Calculated properties

LDA run on ZB gallium(III) arsenide(110) surface, 8.0 Å thick film finished: surface formation energy = 0.80 J m-2; vs experiment: surface energy = 0.73 J/m² (single crystal, (110) face, indentation bend fracture)
PBEsol+D3(BJ) run on ZnSiN2 (P3m1), (11-20) surface, 9.1 Å film (remark: doubtful: it includes the strain energy of another functional's geometry) finished: surface formation energy = 1.58 J m-2
PBE run on beta-RuP4 (P-1), (001) surface, 4.7 Å film (remark: doubtful: it includes the strain energy of another functional's geometry) finished: surface formation energy = 1.33 J m-2
PBEsol run on C54-titanium disilicide(001) surface, 4.3 Å thick film (remark: doubtful: it includes the strain energy of another functional's geometry) finished: surface formation energy = 2.14 J m-2
PBEsol run on tetragonal MoNi(110) surface (P4/nmm, #129), 11.1 Å thick film (remark: doubtful: it includes the strain energy of another functional's geometry) finished: surface formation energy = 2.50 J m-2
MACE-MPA-0+D3(BJ) (machine-learned potential) run on monoclinic BaPSe3(010) surface (P21/c, #14), 8.1 Å thick film finished: surface formation energy = 0.54 J m-2
PBEsol run on tetragonal TiVFe2(110) surface (P4/mmm, #123), 6.1 Å thick film finished: surface formation energy = 2.67 J m-2
PBEsol run on L10 NiFe(101) surface, 8.1 Å thick film finished: surface formation energy = 2.51 J m-2
PW91 run on CuPt-ordered In2PAs(11-20) surface, 8.5 Å thick film (remark: doubtful: it includes the strain energy of another functional's geometry) finished: surface formation energy = 0.50 J m-2
WC run on trigonal Al3NPAs(11-20) surface (P3m1, #156), 7.3 Å thick film (remark: doubtful: it includes the strain energy of another functional's geometry) finished: surface formation energy = 0.42 J m-2
PBE run on tetragonal HfZrO4 (HZO) (I41/a, #88), (110) face, 3.6 Å thick film (remark: doubtful: it includes the strain energy of another functional's geometry) finished: surface formation energy = 0.86 J m-2
PET-OMat-S (machine-learned potential) run on NaInTe2 (I4/mcm), (101) surface, 5.4 Å film finished: surface formation energy = 0.12 J m-2